DFT results

Within GFN1-xTB (tight binding), NbWSe₄ (P3̄m1, trigonal) is found to have an electronic density of states near the Fermi level (within about 0.4 eV) of 0.549 states/eV per atom.
Within optB88-vdW, Ni (AFM stacking of FM (111) layers) (remark: doubtful) is found to have an electronic density of states near the Fermi level (within about 0.4 eV) of 2.096 states/eV per atom.
Ag3NO4 (P-43n) was studied in PBEsol (remark: doubtful), where its electronic density of states near the Fermi level (within about 0.4 eV) equals 0.063 states/eV per atom.
Mo₆PbS₈ Chevrel phase (ε_biax = +3% in the (0001) plane) was studied in RPBE (remark: doubtful), where its electronic density of states near the Fermi level (within about 0.4 eV) equals 0.510 states/eV per atom.
NbWHf₂O₈ (Immm, orthorhombic) was studied in r²SCAN, where its electronic density of states near the Fermi level (within about 0.4 eV) equals 0.497 states/eV per atom.
ScTi₄TaGa₈ (C2/m, monoclinic) was studied in WC, where its electronic density of states near the Fermi level (within about 0.4 eV) equals 0.682 states/eV per atom.
RuTa3O8 (R-3) (on the lattice of RuIr3O8) was studied in AM05 (remark: doubtful: the average over energy may be far from the value at the Fermi level itself, and can even change the other way), where its electronic density of states near the Fermi level (within about 0.4 eV) equals 0.368 states/eV per atom.
VO2 (I4/m) (at 10 GPa) was studied in PBE (remark: doubtful: the average over energy may be far from the value at the Fermi level itself, and can even change the other way), where its electronic density of states near the Fermi level (within about 0.4 eV) equals 0.441 states/eV per atom and its spin polarization P close to the Fermi level equals 83.22 %.
NiCu₈Pt₃ (I4̄m2, tetragonal) was studied in PBE (remark: doubtful), where its electronic density of states near the Fermi level (within about 0.4 eV) equals 0.593 states/eV per atom.
Within PBEsol, SrMnCO₂ (Pmmm, orthorhombic) (uniaxial strain ∥ [100]: +2%, transverse dimensions constant) is found to have an electronic density of states near the Fermi level (within about 0.4 eV) of 0.390 states/eV per atom, a maximum atom-resolved spin moment of 2.001 μ_B, a strain-induced change in total energy of 4.331 meV/atom and a uniaxial tensile stress (negative in compression) of 6.120 GPa.
Within PBE+rVV10L, TiTa2NbCo8 (R3m) is found to have an electronic density of states near the Fermi level (within about 0.4 eV) of 1.416 states/eV per atom, a spin polarization P close to the Fermi level of -5.23 % and a maximum atom-resolved spin moment of 0.201 μ_B.
Hf₅ZrN₆ (P2/m, monoclinic) (ε_biax = -1% in the (001) plane) was studied in PBEsol, where its electronic density of states near the Fermi level (within about 0.4 eV) equals 0.277 states/eV per atom, its strain-induced change in total energy equals 3.778 meV/atom and its mean in-plane stress (negative in compression) equals -5.050 GPa.
Within TPSS, Ru₄Pt₂NiAl₇ (P4mm, tetragonal) (P = 4 GPa) is found to have an electronic density of states near the Fermi level (within about 0.4 eV) of 0.430 states/eV per atom.
Within vdW-DF-cx, WPO₅ (P4/nmm, tetragonal) (remark: doubtful) is found to have an electronic density of states near the Fermi level (within about 0.4 eV) of 0.369 states/eV per atom.
Ti₂AlN₃ (P6₃mc, hexagonal) was studied in LAK, where its electronic density of states near the Fermi level (within about 0.4 eV) equals 0.365 states/eV per atom.
Within PBEsol, NbW₃S₇Se (Pm, monoclinic) (uniaxial strain ∥ [100]: +2%, transverse dimensions constant) is found to have an electronic density of states near the Fermi level (within about 0.4 eV) of 0.229 states/eV per atom.